Computed values

[PBE] rhombohedral Li2Ag (space group R3m, No. 160), (11-20) surface plane, 5.9 Å thick: density of states within about 0.2 eV of the Fermi level = 0.334 states/eV per atom